First-principles data

At the DFT-PBEsol level, FePb in P6/mmm, no. 191 (120° spin structure) (remark: doubtful) shows an energy relative to the FM-initialized state of 188.2 meV per Fe atom.

According to DFT-r2SCAN, Zr5MnSb3 in P63/mcm, no. 193 (ferromagnetic configuration) has a lattice parameter a of 8.670 Å, a unit-cell edge length c of 5.842 Å, a crystallographic density Dx of 7.652 g/cc and a mean nearest-neighbour (NN) spacing of 2.857 Å.

According to DFT-r2SCAN, Ti2Pt8Zn3InGa2 in I4/mmm has a formation energy per atom of -0.69 eV/atom.

According to PBEsol+DMFT, Co6BSnPb in F-43m has a largest screened d-shell local moment in the paramagnetic phase of 0.363 Bohr magnetons, a maximum instantaneous local moment of a d shell of 1.447 Bohr magnetons and a mass enhancement m*/m of 1.713.

At the DFT-PBEsol level, NbNi in Pmma, no. 51 (uniaxial strain ε = -1.2% along [001]) shows an average volume per atom of 13.7 A^3/atom.

According to DFT-PBEsol, KIBr6 in P-1, no. 2 (remark: doubtful) has a hole effective mass (harmonic mean over directions) of 1.177 m0.

According to SevenNet-l3i5 (machine-learned potential), Mo3Co3Ni2 in Pmm2, no. 25 has a formation energy per atom of 0.09 eV/atom.

According to PET-OMat-S (machine-learned potential), Fe3PtNi4 in Pmmm, no. 47 (uniaxial strain ε = -1% along [100]) has an average volume per atom of 11.8 A^3/atom.